Simulation summary

| formula | system | method | remark | result |
|---|---|---|---|---|
| amorphous Si$_{3}$N$_{4}$, surface groups: 4.3 NH$_{2}$/nm² + 4.3 NH/nm² | reaction N-H* + SiH2I2 → N-SiH2I* + HI, 10 Pa gas pressure, 1.16 nm² cell | transition-state theory on HSE06-D3(BJ)//r2SCAN+rVV10 | not checked against measurements; its edge-sharing tetrahedra may be unusually reactive; one patch of a glass that a learned potential made; the adsorbed by-product has given its proton to another atom; the slab has a lower form | Arrhenius activation energy of desorption of the gaseous product (250 °C) 1.24 eV; log10 of the rate constant of desorption of the gaseous product in s⁻¹ (250 °C) 4.2 |
| bare TiN(100) slab | reaction [C4H3S]* + Ru(tmm)(CO)3 → [C4H3S]Ru(tmm)(CO)2* + CO (Ru(tmm)(CO)3 = tricarbonyl(trimethylenemethane)ruthenium) at a full inhibitor layer of thiophene (bound by thiophene → C4H3S* + ½ H2; 3.9 per nm²), less one molecule per cell,, 10 Pa gas pressure, 1.78 nm² cell | transition-state theory on rev-vdW-DF2//r2SCAN+rVV10 | not checked against measurements; other bonds change too; with estimated vibrations | Arrhenius activation energy of desorption of the gaseous product (250 °C) 0.34 eV; log10 of the rate constant of desorption of the gaseous product in s⁻¹ (250 °C) 10.7 |
| amorphous HfO$_{2}$ with 6.7 OH/nm² | reaction O-H* + Zr(NMe2)4 → O-Zr(NMe2)3* + HNMe2 (Zr(NMe2)4 = tetrakis(dimethylamido)zirconium), 10 Pa gas pressure, 1.19 nm² cell | transition-state theory on HSE06-D3(BJ)//r2SCAN+rVV10 | not checked against measurements; an upper limit; one patch of a glass that a learned potential made; with estimated vibrations | Arrhenius activation energy of desorption of the gaseous product (250 °C) 0.91 eV; log10 of the rate constant of desorption of the gaseous product in s⁻¹ (250 °C) 10.5 |
| amorphous Al2O3 with 7.2 OH per nm² | reaction O-H* + PCl3 → O-PCl2* + HCl, 1.11 nm² cell, gas at 10 Pa | transition-state theory on ωB97M-V//r2SCAN+rVV10 | not checked against measurements; one patch of a glass that a learned potential made; other bonds change too; the slab has a lower form | Arrhenius activation energy of desorption of the gaseous product (250 °C) 0.40 eV; log10 of the rate constant of desorption of the gaseous product in s⁻¹ (250 °C) 11.1 |
| α-cristobalite SiO$_{2}$(101) surface with 4.9 Cl atoms per nm² | reaction Cl* + BuSH → SBu* + HCl (BuSH = butanethiol), 10 Pa gas pressure, 1.63 nm² cell | transition-state theory on ωB97M-V//r2SCAN+rVV10 | not checked against measurements | Arrhenius activation energy of desorption of the gaseous product (250 °C) 0.20 eV; log10 of the rate constant of desorption of the gaseous product in s⁻¹ (250 °C) 13.0 |
| a-WO$_{3}$ surface (4.1 OH nm⁻²) representing the native oxide of tungsten | reaction C4H9S* + H2O → BuSH + OH* at a full inhibitor layer of butanethiol (bound by BuSH + OH* → C4H9S* + H2O; 4.1 per nm²), 10 Pa gas pressure, 1.46 nm² cell | transition-state theory on r2SCAN+rVV10 | this method missed its lab check on layers' densities and losses; one patch of a glass that a learned potential made; with estimated vibrations | Arrhenius activation energy of desorption of the gaseous product (250 °C) 0.44 eV; log10 of the prefactor of desorption of the gaseous product in s⁻¹ (250 °C) 16.4; log10 of the rate constant of desorption of the gaseous product in s⁻¹ (250 °C) 12.2 |
| amorphous InGaZnO4 with 6.9 OH per nm² | reaction [C4H9S]* + MoO2Cl2 → Cl* + [C4H9S]MoO2Cl at a full inhibitor layer of butanethiol (bound by BuSH + OH* → C4H9S* + H2O; 5.2 per nm²), 1.16 nm² cell, gas at 10 Pa | transition-state theory on optB88-vdW//r2SCAN+rVV10 | not checked against measurements; one patch of a glass that a learned potential made; the slab has a lower form; with estimated vibrations | Arrhenius activation energy of desorption of the gaseous product (400 °C) 0.91 eV; log10 of the rate constant of desorption of the gaseous product in s⁻¹ (400 °C) 11.7 |
| La$_{2}$O$_{3}$(0001) (hexagonal, hydroxylated, 10.0 OH/nm²) | reaction OH* + BuSH → SBu* + H2O (BuSH = butanethiol), 10 Pa gas pressure, 1.20 nm² cell | transition-state theory on ωB97M-V//r2SCAN+rVV10 | not checked against measurements; an upper limit; the slab has a lower form; the surface has many forms, and lower ones may exist | Arrhenius activation energy of desorption of the gaseous product (250 °C) 0.66 eV; log10 of the rate constant of desorption of the gaseous product in s⁻¹ (250 °C) 9.9 |
| Cu2O(100) with 5.6 bridging OH per nm² (a model of copper's native oxide) | reaction O-H* + Ru(EtCp)(dmpd) → O-Ru(EtCp)* + Hdmpd (Ru(EtCp)(dmpd) = (2,4-dimethylpentadienyl)(ethylcyclopentadienyl)ruthenium), 1.43 nm² cell, gas at 10 Pa | transition-state theory on r2SCAN+rVV10 | not checked against measurements | Arrhenius activation energy of desorption of the gaseous product (250 °C) 0.87 eV; log10 of the prefactor of desorption of the gaseous product in s⁻¹ (250 °C) 19.7; log10 of the rate constant of desorption of the gaseous product in s⁻¹ (250 °C) 11.4 |
| AlN(0001) with three NH$_{2}$ and one NH$_{3}$ per four surface Al atoms | reaction N-H* + HfCl4 → N-HfCl3* + HCl, 10 Pa gas pressure, 1.00 nm² cell | transition-state theory on HSE06-D3(BJ)//r2SCAN+rVV10 | not checked against measurements; the polar slab has an unscreened field | Arrhenius activation energy of desorption of the gaseous product (250 °C) 0.39 eV; log10 of the rate constant of desorption of the gaseous product in s⁻¹ (250 °C) 11.1 |
| bare Cu(111) | reaction C5HF6O2* + H2 → Hhfac + H* at a full inhibitor layer of hexafluoroacetylacetone (enol) (bound by Hhfac → C5HO2F6* + ½ H2; 2.7 per nm²), 1.48 nm² cell, gas at 10 Pa | transition-state theory on optB88-vdW//r2SCAN+rVV10 | r2SCAN+rVV10 missed its lab check on layers' densities and losses | Arrhenius activation energy of desorption of the gaseous product (250 °C) 0.91 eV; log10 of the rate constant of desorption of the gaseous product in s⁻¹ (250 °C) 8.7 |
| Mo(110) (clean surface) | reaction [C5H13O2Si]* + Mo(CO)6 → [C5H13O2Si]Mo(CO)5* + CO at a full inhibitor layer of trimethoxy(propyl)silane (bound by Si(nPr)(OMe)3 → SiC5H13O2* + CH2O* + ½ H2; 2.0 per nm²), 10 Pa gas pressure, 1.54 nm² cell | transition-state theory on r2SCAN+rVV10 | not checked against measurements; with estimated vibrations | Arrhenius activation energy of desorption of the gaseous product (250 °C) 2.08 eV; log10 of the prefactor of desorption of the gaseous product in s⁻¹ (250 °C) 17.6; log10 of the rate constant of desorption of the gaseous product in s⁻¹ (250 °C) -2.5 |